Computed values

Task: estimate the ωB97M-V//r2SCAN+rVV10 result for HfCl4 adsorbed on a full inhibitor layer of (dimethylamino)trimethylsilane (bound by SiMe3(NMe2) + H* → SiC3H9* + C2H7N; 3.1 per nm²), less one molecule per cell, on hydroxylated m-HfO₂(-111) (2.3 terminal OH/nm², 2.3 bridging OH/nm²) (1.31 nm² cell) (remark: not checked against measurements; the reference layer relaxed to a lower form).
Answer: molecular adsorption energy (negative if bound) -2.75 eV

Q: What does rev-vdW-DF2//r2SCAN+rVV10 give for (cyclopentadienyl)tris(dimethylamido)hafnium adsorbed on a full inhibitor layer of benzotriazole (bound by benzotriazole → C6H5N3*; 1.9 per nm²) on bare Ru(0001) (1.57 nm² cell) (remark: not checked against measurements)?
A: The molecular adsorption energy (negative if bound) is -0.97 eV.

Q: What does optB88-vdW//r2SCAN+rVV10 give for MoO2Cl2 adsorbed on a full inhibitor layer of methanesulfonic acid (bound by MeSO3H → CH3SO3* + ½ H2; 5.6 per nm²) on clean TiN(100) surface (1.78 nm² cell) (remark: not checked against measurements; its electronic state is in doubt)?
A: The molecular adsorption energy (negative if bound) is -0.51 eV.

Task: estimate the r2SCAN+rVV10 result for tetrakis(dimethylamido)hafnium adsorbed on a full inhibitor layer of (3-aminopropyl)triethoxysilane (bound by APTES → SiC9H22NO3* + H*; 1.7 per nm²), less one molecule per cell, on a-Si₃N₄ surface bearing 4.3 NH₂ groups and 4.3 NH groups per nm² (1.16 nm² cell) (remark: not checked against measurements; one patch of a glass that a learned potential made; the slab has a lower form).
Answer: molecular adsorption energy (negative if bound) -1.08 eV

Q: What does rev-vdW-DF2//r2SCAN+rVV10 give for H2O adsorbed on a full inhibitor layer of (dimethylamino)dimethyl(octyl)silane (bound by SiMe2(nOct)(NMe2) + H* → SiC10H23* + C2H7N; 2.8 per nm²) on amorphous SiO₂ film surface with an areal OH density of 4.1/nm² (1.45 nm² cell) (remark: r2SCAN+rVV10 missed its lab check on layers' densities and losses; one patch of a glass that a learned potential made; the reference surface relaxed to a lower form; the slab has a lower form)?
A: The molecular adsorption energy (negative if bound) is -0.32 eV.

Task: estimate the optB88-vdW//r2SCAN+rVV10 result for (1,3-cyclohexadiene)(p-cymene)ruthenium adsorbed on wurtzite CoO(0001) with 5.7 bridging OH per nm² (a model of cobalt's native oxide) (1.40 nm² cell) (remark: not checked against measurements; this method nearly closes the oxide's gap).
Answer: molecular adsorption energy (negative if bound) -1.31 eV

Q: What does optB88-vdW//r2SCAN+rVV10 give for tetrakis(dimethylamido)hafnium adsorbed on a full inhibitor layer of butyltrihydroxysilane (bound by Si(nBu)(OH)3 → SiC4H11O3* + ½ H2; 5.4 per nm²) on bare Cu(111) (1.48 nm² cell) (remark: not checked against measurements; the reference layer relaxed to a lower form)?
A: The molecular adsorption energy (negative if bound) is -0.72 eV.

Task: estimate the r2SCAN+rVV10 result for tetrakis(dimethylamido)titanium adsorbed on a full inhibitor layer of acetylacetone (enol) (bound by Hacac + OH* → C5H7O2* + H2O; 2.0 per nm²), less one molecule per cell, on amorphous TiO₂ film surface with an areal OH density of 4.1/nm² (1.46 nm² cell) (remark: not checked against measurements; one patch of a glass that a learned potential made).
Answer: molecular adsorption energy (negative if bound) -0.91 eV

Task: estimate the r2SCAN+rVV10 result for MoCl5 adsorbed on a full inhibitor layer of FC6H4NH2 (bound by FC6H4NH2 → C6H5NF* + ½ H2; 2.7 per nm²), less one molecule per cell, on W (110), bare (1.48 nm² cell) (remark: not checked against measurements).
Answer: molecular adsorption energy (negative if bound) -5.22 eV

Q: What does r2SCAN+rVV10 give for RuO4 adsorbed on amorphous InGaZnO₄ film surface with an areal OH density of 6.9/nm² (1.16 nm² cell) (remark: not checked against measurements; one patch of a glass that a learned potential made; the slab has a lower form)?
A: The molecular adsorption energy (negative if bound) is -0.91 eV.

Q: What does ωB97M-V//r2SCAN+rVV10 give for HfCl4 adsorbed on a full inhibitor layer of ethanol (bound by EtOH + OH* → C2H5O* + H2O; 3.4 per nm²) on amorphous MoO₃ with 4.1 × 10¹⁴ OH/cm² (model of Mo native oxide) (1.46 nm² cell) (remark: not checked against measurements; its electronic state is in doubt; one patch of a glass that a learned potential made)?
A: The molecular adsorption energy (negative if bound) is -1.49 eV.

Q: What does optB88-vdW//r2SCAN+rVV10 give for Mo(CO)6 adsorbed on a full inhibitor layer of hexanethiol (bound by HexSH → C6H13S* + ½ H2; 5.9 per nm²) on Mo (110), bare (1.54 nm² cell) (remark: not checked against measurements)?
A: The molecular adsorption energy (negative if bound) is -0.49 eV.

Q: What does r2SCAN+rVV10 give for pentakis(dimethylamido)tantalum adsorbed on a full inhibitor layer of aniline (bound by aniline → C6H6N* + ½ H2; 3.9 per nm²), less one molecule per cell, on uncovered cubic TaN(100) in a distorted form (1.54 nm² cell) (remark: not checked against measurements; its electronic state is in doubt; the ideal slab's distortion is peculiar to this cell)?
A: The molecular adsorption energy (negative if bound) is -1.10 eV.

Task: estimate the ωB97M-V//r2SCAN+rVV10 result for H2 adsorbed on amorphous WO3 with 4.1 OH per nm² (a model of tungsten's native oxide), carrying the product of O-H* + Ru(C6H6)(chd) → O-Ru(C6H6)(chd·H)* (1.46 nm² cell) (remark: not checked against measurements; one patch of a glass that a learned potential made).
Answer: molecular adsorption energy (negative if bound) -0.10 eV